DFT results

Task: estimate the PET-OMat-S+D3(BJ) (machine-learned potential) result for a neutral missing nitrogen atom (site 1 of 8) in SiGe₅N₈ (Pm, #6) (28-site supercell, all Δμ = 0 relative to the elemental phases).
Answer: E_form 3.18 eV

Q: What does GGA-PBE give for MoCrC₂ (101̄0) (P3̄m1, #164) (9.7-Å-thick slab) (remark: doubtful)?
A: The DOS within ~0.2 eV of E_F is 0.542 states/eV per atom.

Task: estimate the GGA-PBE result for the (001) surface of IrCo4 (C2/m) (16.1 Å film).
Answer: calculated energy gap 0.00 eV

Task: estimate the SevenNet-0 (machine-learned potential) result for CdMgAl₂Ga₂O₈ (Imm2, #44).
Answer: shear modulus (VRH average) 61.31 GPa, VRH-averaged elastic modulus E 163.8 GPa, maximum zone-centre phonon frequency ω_max of the modelled cell 761.9 cm⁻¹, energy relative to the composition-weighted average of CdMgGa₄O₈ and CdMgAl₄O₈ in their F4̄3m forms 1.593 meV atom⁻¹, Poisson's ratio (Hill) 0.336 and speed of sound (longitudinal, polycrystalline) 7.032 km/s

Q: What does r²SCAN give for TiAs₂ (Pnnm, #58)?
A: The DOS within ~0.4 eV of E_F is 0.259 states/eV per atom.

Q: What does GGA-PBEsol give for the (100) surface of InGaS2 (Pmn21) (5.7 Å film)?
A: The average nearest-neighbor distance is 2.303 Å, the extent of the slab's atomic coordinates along the surface normal is 4.314 Å and the closest atom–atom distance is 2.158 Å.

Task: estimate the GGA-PBE result for rocksalt ScN (110) (14.2-Å-thick slab).
Answer: electron work function 3.19 eV

Q: What does GGA-PBE give for Hf₂SiGeO₈ (Immm, #71)?
A: The hole eff. mass (directional harmonic avg.) is 1.694 m_e, the shear modulus (VRH average) is 113.0 GPa, the VRH-averaged elastic modulus E is 290.0 GPa, the maximum zone-centre phonon frequency ω_max of the modelled cell is 802.8 cm⁻¹, the Poisson's ratio (Hill) is 0.283 and the speed of sound (longitudinal, polycrystalline) is 7.054 km/s.

Task: estimate the rigid-ion Morse (force field) result for MgZnSi₂O₆ (R3, #146).
Answer: bulk modulus B 194 GPa

Task: estimate the PBE+D3(BJ) result for an atomically thin sheet of MgZnBr₄ (C2/m, #12) (3 layers thick).
Answer: cleaving energy 0.22 J/m²

Q: What does r²SCAN give for ZnCd₃TeSe₂S (Cm, #8)?
A: The calculated energy gap is 1.05 eV.

Q: What does DFT-LDA give for a neutral missing gallium atom (site 1 of 2) in GaAlN₂ (P3m1, #156) (supercell of 32 atoms) (remark: doubtful: the moment doesn't fit the electron count, so bands are partly filled on this k-mesh)?
A: The net spin magnetisation per cell is 2.772 μB and the largest local spin magnetic moment μ_spin is 0.677 μB.

Q: What does GGA-PBEsol give for CsKAgBiI4Br2 (I-4m2)?
A: The crystallographic density D_x is 4.846 g/cc, the average nearest-neighbor distance is 3.089 Å, the lattice parameter a is 8.418 Å, the c is 11.18 Å, the average bond length from Br to its 2 closest atoms is 2.795 Å and the average bond length from I to its 2 closest atoms is 2.976 Å.

Task: estimate the r²SCAN+D3(BJ)-ATM result for Al substituting for Cd in CdZnTe2 (R3m) (25% Al).
Answer: calculated maximum gap around the Fermi energy 1.221 eV and calculated HOMO-LUMO energy gap ΔE_HL 0.000 eV

Task: estimate the GGA-PBEsol result for neutral antisite germanium on the tin sublattice in SnGeSi₂C₄ (Pm, #6) (supercell of 32 atoms).
Answer: calculated maximum gap around the Fermi energy 1.047 eV and calculated HOMO-LUMO energy gap ΔE_HL 1.047 eV

Task: estimate the r²SCAN+rVV10 result for arsenic replacing selenium in WMo₃Se₂Te₆ (Imm2, #44) (1 of 4 replaced) (remark: doubtful: it includes the strain energy of another functional's geometry).
Answer: ΔE_sub 1.31 eV